{"compound": "amorphous SnO2", "system": "reaction Sn-O + H2O → Sn-OH + H-O of one molecule with one Sn-O bond, at one 2.04 Å bond picked as typical, with the attacked Sn bonded to 7 O, and the leaving O to 3 Sn at angles of 109° and 133° to the bond", "method": "r2SCAN+rVV10", "remark": "a learned potential made the glass; other bonds change too", "zero-point energy correction to the pre-reaction complex energy (relative to the free gas and the empty glass) [eV]": 0.13, "ZPE-corrected minus uncorrected reaction energy (both measured from the free gas and the empty glass) [eV]": 0.16}
{"compound": "InP", "system": "P-on-In antisite defect (P(In)), charge +1, spin 1/2, about C3v symmetry, nucleus: P with 1 P at 2.28 Å and 3 In at 2.62 to 2.66 Å, 3.98 Å from the atom with the most spin, mean of 3 alike", "method": "r2SCAN on HSE06 geometries", "remark": "its structure isn't quite that of the measured centre", "integrated spin magnetization in the atom's Voronoi volume [electrons]": 0.075}
{"compound": "amorphous indium gallium zinc oxide with an atomic ratio of In:Ga:Zn = 2:1:1", "system": "O atom (bonded to 3 In and 1 Zn; 3.29 Å from the defect) at interstitial H (charge +1; as a hydroxyl; nearest metals Zn at 2.5 Å, In at 2.5 Å, Ga at 2.7 Å, In at 2.7 Å and In at 2.9 Å)", "method": "DFT (r2SCAN)", "remark": "such values missed their lab check; a learned potential made the glass; includes a lasting rearrangement of the glass", "¹⁷O QCC (C_Q) [MHz]": 1.70, "η (EFG)": 0.42}
{"compound": "parallel bilayer GaS sliding from the AbbA BccB to the AbbA CaaC configuration", "system": "at +2% biaxial strain, sites lettered from the bottom, anions in capitals", "method": "r2SCAN+rVV10", "remark": "not checked against measurements", "Frenkel-Kontorova shear soliton energy [eV/nm]": 0.730, "tensile-type domain boundary energy (Frenkel-Kontorova) [eV/nm]": 1.163, "FK-model width of a tensile domain boundary [nm]": 6.71}
{"compound": "molecular O2 at an interstitial site in a-In-Ga-O (In:Ga atomic ratio 1:5)", "system": "mean over sites beside voids, Fermi level at the conduction band minimum, against O2 gas", "method": "hybrid DFT (HSE06)", "remark": "a learned potential made the glass; not checked against measurements, and a related check on crystals missed; without dispersion", "defect formation energy E^f[X^q] for q = 0 [eV]": 1.07, "defect formation energy E^f[X^q] for q = -1 [eV]": 0.00, "defect formation energy E^f[X^q] for q = -2 [eV]": -0.70}
{"compound": "gallium zinc oxide (amorphous, 2 Ga per 1 Zn)", "system": "H atom (neighbours Zn at 1.75 Å (which has 2 O), Ga at 1.82 Å (4 O), Zn at 2.19 Å (4 O); nearest O at 2.32 and 2.37 Å) at an O vacancy with one H 2.3 Å away (charge -1; as H on metal; the missing O was bonded to 2 Ga and 1 Zn; the metals nearest to the vacant site are Zn at 1.2 Å, Ga at 1.7 Å, Ga at 2.5 Å, Ga at 3.0 Å and Ga at 3.1 Å)", "method": "DFT (r2SCAN)", "remark": "such values missed their lab check, which had only other elements; a learned potential made the glass; metals trap two of the electrons", "²H quadrupole coupling constant C_Q [MHz]": 0.036, "η (EFG)": 0.62}
{"compound": "SrF2(111) surface", "system": "ligand transfer F* + Hacac → acac* + HF, which hands acac to a top Sr atom (originally bonded to 7 F), 1.29 nm² cell", "method": "ωB97M-V//r2SCAN+rVV10", "remark": "not checked against measurements", "adsorption energy of the reactant in the initial state, negative when bound [eV]": -0.91, "ΔE (separated reactants → separated products) [eV]": 0.32, "energy of reaction from the isolated reactants to the adsorbed products, without desorption [eV]": -0.09, "energy change on desorption of the gaseous product [eV]": 0.42}
{"compound": "hexagonal BN", "system": "Si–H complex (Si(B)–H(i)), at the measured lattice, charge +1, spin 1/2, about Cs symmetry, nucleus: B with 3 N at 1.44 to 1.45 Å, 3.19 Å from the atom with the most spin, mean of 2 alike", "method": "DD-PBE0 on HSE06 geometries", "remark": "this charge is never the stable one", "¹¹B isotropic HFCC [MHz]": -1.91, "A_dip(¹¹B) (A∥ = A_iso + 2A_dip) [MHz]": 1.04, "boron-11 quadrupole coupling constant (QCC) [MHz]": 3.72, "integrated spin magnetization in the atom's Voronoi volume [electrons]": 0.005}
{"compound": "amorphous indium gallium zinc oxide with an atomic ratio of In:Ga:Zn = 3:2:1", "system": "Ga atom (bonded to 5 O; 3.81 Å from the defect) at an O vacancy holding one H (charge -1; as H on metal; the missing O was bonded to 2 In, 1 Ga and 1 Zn; nearest metals Zn at 1.8 Å, Ga at 2.0 Å, In at 2.2 Å, In at 2.6 Å and In at 3.3 Å)", "method": "HSE06 on r2SCAN geometries", "remark": "such values missed their lab check; a learned potential made the glass; it may ionize in a larger cell; metals trap two of the electrons, and in HSE06 such forms are almost never as stable as charge +1; includes a lasting rearrangement of the glass", "nuclear quadrupole coupling constant C_Q of ⁷¹Ga [MHz]": -18.7}
{"compound": "Al2O3 on (0001) Al0.25Ga0.75N", "system": "Ga atom (bonded to 1 F at 1.83 Å and 3 N at 1.92 to 1.93 Å; bonded to the added F; 1.1 Å into the Al0.25Ga0.75N from the interface at the Ga face (0001) of Al0.25Ga0.75N) at a Ga dangling bond (backed by three N) with added F (charge 0; 0.2 Å into the Al0.25Ga0.75N from the interface at the Ga face (0001) of Al0.25Ga0.75N) in a stack", "method": "HSE06 ΔSCF", "remark": "atoms' shifts narrowly missed their lab check; one small model of the interface; the glass has partly ordered", "Ga 2p CLS vs. the mean BE in the defect-free Al0.25Ga0.75N interior [eV]": 0.52}
{"compound": "Hf on Nb's site in amorphous Ni60Nb40", "system": "mean over sites", "method": "DFT (r2SCAN)", "remark": "not checked against measurements; a learned potential made the glass; only 2 sites gave a value; sites were chosen for an easy hop of the host's atom", "solute–vacancy binding energy for an adjacent Nb vacancy (positive = attraction) [eV]": 0.12, "vacancy exchange barrier with a neighboring Nb vacancy [eV]": 0.47}
{"compound": "bare Pd(111)", "system": "ordered monolayer of the phosphonic acid C4H11O3P (R-PO(OH)2 → RPO3H* + ½ H2, R = butyl), 5.09 molecules per nm², 1 per cell", "method": "BEEF-vdW on rev-vdW-DF2 geometries", "remark": "this kind of calculation missed its lab check; r2SCAN+rVV10's magnetism here may be an artefact; such changes were mostly too negative", "work function difference (coated minus uncoated) [eV]": -1.46}
{"compound": "amorphous In-Ga oxide (In:Ga = 2:1)", "system": "O atom (bonded to 3 In and 1 Ga at 1.83 to 2.26 Å) (the lower in coupling of 2 such), defect-free, quenched sample 3", "method": "HSE06 on r2SCAN geometries", "remark": "such values missed their lab check; a learned potential made the glass", "¹⁷O QCC (C_Q) [MHz]": -3.37}
{"compound": "CHOH on Ru(10-15) with 5.9 preadsorbed C2H5 per nm²", "system": "1.35 nm² cell", "method": "optB88-vdW//rev-vdW-DF2", "remark": "the same calculation in rev-vdW-DF2 missed its lab check on clean surfaces; the layer rearranges into a higher form than its reference, and a lower one may exist; the layer has a lower arrangement that the search missed; the search may have missed a lower arrangement of the layer", "formation energy E_f with respect to gaseous CH4, H2O and H2 [eV]": 1.23, "ΔΔE_ads vs. clean surface (positive = weaker binding) [eV]": 0.37}
{"compound": "bare monoclinic ZrO2(-111)", "system": "reaction Zr* + 4 CF3COOH(g) → Zr vacancy holding 4 H + Zr(CF3COO)4(g) at a top Zr atom (originally bonded to 6 O), 1.33 nm² cell", "method": "rev-vdW-DF2//r2SCAN+rVV10", "remark": "r2SCAN+rVV10 missed its lab check on which materials etch", "overall reaction energy per atom removed [eV]": -1.40}
{"compound": "initially bare W(110), then modified (added F: 28.3 per nm²)", "system": "recoil ejection of F from the surface, kick along the outward normal to the F atom, which has 1 F-W bond to the surface and is outermost, 0.85 nm² cell at 0 K", "method": "RPBE on r2SCAN geometries", "remark": "the same calculation in r2SCAN missed its lab check on differences between elements' cohesive energies", "ΔE for removal of neutral F to infinity (all atoms frozen) [eV]": 6.19}
{"compound": "Mn-for-Al substitution at the NiAl(110)‖w-AlN(000-1) (N-terminated) coincidence interface", "system": "one solute atom per 0.93 nm², matched at 8:11 surface cells, rotated by 12.4°, AlN strained by 3.7% and -2.7%", "method": "RPBE", "remark": "the same calculation in r2SCAN missed its lab check; an idealized interface, with no sites tried inside the AlN; the conductor would break within itself first", "solute-induced change in the work of separation per solute atom in the Rice-Wang model, solute on the NiAl side after fracture (negative = embrittling) [eV]": -0.07}
{"compound": "an extra Co atom in amorphous SiO2 of low density", "system": "charge 0, mean over cells' lowest sites", "method": "DFT (r2SCAN)", "remark": "this method missed its lab check; the glass is a bond-switching model", "separation of the cobalt atom from its closest neighbor [Å]": 1.75}
{"compound": "Ge (001) (2×1 phase, H-capped elsewhere)", "system": "gain peak (mostly the symmetric B-H stretch of BH2 bonded to two Ge) in the infrared difference spectrum (after less before, reacting groups only, field normal to the surface, 20 cm-1 line width) of the step B2H6(g) → BH3* + BH3(g) (at the two atoms of one dimer (bare Ge and bare Ge)), 2.6 nm² cell", "method": "r2SCAN+rVV10", "remark": "the product may have lower forms", "vibrational frequency in the harmonic approximation [cm⁻¹]": 2520}
{"compound": "InAl3As4", "space_group": "P-43m", "system": "substitutional Sr impurity at the In site (Sr(In)), an ordered alloy", "method": "DD-RSH-CAM", "remark": "this method missed its lab check on levels", "0–0 transition energy for electron capture starting from charge state 0 [eV]": 1.67, "reorganization energy for electron capture by the q = 0 defect [eV]": 0.20, "mean phonon energy Eph for capture of an electron by the 0 charge state [meV]": 27, "classical electron capture barrier for charge state 0 [eV]": 2.65, "peak emission energy Eem for electron capture at charge 0 (if radiative) [eV]": 1.46, "photoluminescence linewidth at room temperature for recombination of a conduction-band electron with the defect in charge state 0 [eV]": 0.25}
{"compound": "β-Si3N4(0001) functionalized with 6.0 OH and 6.0 NH per square nanometer", "system": "reaction O-H* + InMe3 → O-InMe2* + CH4 (first ligand exchange), 1.50 nm² cell", "method": "r2SCAN+rVV10", "Δμ⊥ per cell (TS minus unreacted surface, positive toward vacuum) [e Å]": 0.48, "Δμz per cell (z outward, surface after the step minus surface before, any gaseous product removed) [e Å]": 0.72}
{"compound": "substitutional Mn on the Cu site at the coincidence-site interface of Al-terminated θ-CuAl2(001) and N-terminated WC-structured TaN(0001)", "system": "one solute atom per 1.08 nm², matched at 3:15 surface cells, rotated by 15°, TaN strained by 0.1% and -3.7%", "method": "RPBE", "remark": "not checked against measurements; an idealized interface, with no sites tried inside the TaN", "lowest segregation energy, referenced to a substitutional site in bulk CuAl2 (negative values favour segregation) [eV]": -0.26}
{"compound": "Al vacancy near the pseudomorphic Al0.25Ga0.75N/GaN(0001) interface", "system": "1.0 Å into the Al0.25Ga0.75N from interface 2, the N face, (000-1), of GaN against Al0.25Ga0.75N, at a site bonded to 4 N", "method": "hybrid DFT (HSE06)", "remark": "one site in one model", "total spin moment in charge state 0 [Bohr magnetons]": 3, "shortest N···N separation across the vacancy, charge state 0 [Å]": 3.46, "largest local magnetic moment by Hirshfeld analysis, on N, charge state 0 [Bohr magnetons]": 0.63}
{"compound": "amorphous indium gallium zinc oxide with an atomic ratio of In:Ga:Zn = 1:3:2", "system": "O atom (bonded to 1 In, 2 Ga and 1 Zn; to 1 In, 1 Ga and 1 Zn without the defect; 3.60 Å from the defect) at an O vacancy holding one H (charge +1; as H on metal; the missing O was bonded to 2 Ga and 2 Zn; nearest metals Zn at 1.7 Å, Ga at 1.9 Å, Ga at 2.3 Å, Zn at 2.4 Å and Ga at 3.4 Å)", "method": "HSE06 on r2SCAN geometries", "remark": "such values missed their lab check; a learned potential made the glass", "¹⁷O QCC (C_Q) [MHz]": -2.98}
{"compound": "wurtzite AlN", "space_group": "P63mc", "system": "Ni on Al's site, charge +1, spin 1, about C3v symmetry, nucleus: N with 4 Al at 1.88 to 1.90 Å, 4.78 Å from the atom with the most spin, mean of 6 alike", "method": "hybrid DFT (HSE06)", "remark": "may be spin-contaminated", "¹⁴N HFC principal value Aii (lowest in magnitude) [MHz]": 0.31, "¹⁴N A-tensor eigenvalue of intermediate magnitude [MHz]": 0.32, "largest-magnitude principal value of the ¹⁴N hyperfine tensor [MHz]": 1.39, "core spin-polarisation contribution to the ¹⁴N Fermi contact term [MHz]": -0.29}
{"compound": "sub-stoichiometric tetragonal Hf0.5Zr0.5O2 (P42/nmc) with 3.12% uncompensated vacancies on O sites", "system": "clamped to the polar phase's (001) plane at -2% biaxial strain, in its own lowest orientation, one quasi-random Hf16Zr16O62 cell", "method": "DFT (PBEsol)", "remark": "not checked against measurements", "shortest edge length of the pseudo-cubic unit cell [Å]": 4.935, "intermediate edge length of the pseudocubic cell [Å]": 5.134, "longest edge of the pseudocubic cell [Å]": 5.178}
{"compound": "mono-Br-terminated Si(100)-(2×1) (one Br bonded to each dimer atom)", "system": "etch step (*Si)2(*SiBr)SiBr + F(g) → (*Si)2SiBrF + *SiBr• (F• breaking the Si-Si dimer bond), 1.18 nm² cell", "method": "r2SCAN+rVV10", "remark": "not checked against measurements", "adsorption energy of the reactant in the initial state, negative when bound [eV]": -0.84, "E_rxn at the lowest-energy site found, separated reactants → product [eV]": -3.66}
{"compound": "bare C54-TiSi2(001)", "system": "surface Ti atom (bonded to 8 Si, and to C of the adsorbate; 0.1 Å below the adsorbate-free surface's top heavy atom) beside intact adsorbed CH2, coverage 0.64 per nm²", "method": "r2SCAN+rVV10", "remark": "the thin slab distorts; the surface is metastable, as it has a lower form", "shortest Ti-Si bond distance [Å]": 2.52, "longest Ti–Si bond length [Å]": 2.99, "Ti(surface)-C(adsorbate) bond distance [Å]": 2.55}
{"compound": "zinc blende GeSi", "space_group": "F-43m", "system": "interstitial Pt (Pt(i)), ordered model, neutral, 1e20 defects/cm³", "method": "HSE06 (partly with r2SCAN force constants) + T-matrix and Boltzmann transport", "remark": "the same calculation in r2SCAN missed its lab check; may not be converged in the phonon mesh; from a small supercell, whose images affect the defect strongly; the real, disordered material conducts heat much less well; rough, as an atom is too loosely held to be harmonic", "lattice thermal conductivity κL at room temperature for a boundary mean free path of 20 nm [W m⁻¹ K⁻¹]": 6.95, "lattice thermal conductivity κL at room temperature for a boundary mean free path of 100 nm [W m⁻¹ K⁻¹]": 12.2, "lattice thermal conductivity κL at room temperature for a boundary mean free path of 1000 nm [W m⁻¹ K⁻¹]": 17.5}
{"compound": "indium zinc oxide (amorphous, 1 In per 1 Zn)", "system": "O atom (of a hydroxyl; neighbours Zn at 2.03 Å (which has 4 O), In at 2.22 Å (6 O), In at 2.41 Å (5 O); H at 0.980 Å; 0.98 Å from the defect) at interstitial H (charge +1; as a hydroxyl; nearest metals In at 2.4 Å, Zn at 2.4 Å, In at 2.7 Å, Zn at 2.7 Å and In at 2.7 Å), 1 eV broadening, energy scale calibrated to ZnO's measured peak", "method": "r2SCAN with half a core hole", "remark": "such values missed their lab check; a learned potential made the glass", "photon energy at which the O K-edge absorption cross section first reaches 0.25 Mb [eV]": 533.35, "centroid energy of the O K-edge absorption spectrum between 528 and 548 eV [eV]": 539.83, "photon energy of the 1st of 2 absorption maxima at the oxygen K edge [eV]": 535.6, "O K-edge absorption peak energy (2nd of 2 peaks) [eV]": 540.1}
{"compound": "palladium incorporated at one Sc lattice site 2.6 Å beneath the ScSi(010) surface (Sc-terminated)", "system": "axes c < a < b", "method": "RPBE on rescaled rev-vdW-DF2 geometries", "remark": "the same calculation in rev-vdW-DF2 missed its lab check on pure metals", "substitutional energy of Pd at the Sc site (μ_Pd and μ_Sc from the pure solids) [eV]": 1.36, "energy of segregation from the corresponding site 4.8 Å deep to this site (negative if favorable) [eV]": -0.01}
{"compound": "bimolecular gas-phase exchange RuF5 + TiCl4 → RuClF4 + TiCl3F", "method": "PW6B95-D3(BJ)//ωB97X-D3(BJ)", "remark": "not checked against measurements", "enthalpy change of the reaction at 298 K [kJ mol⁻¹]": -87.6}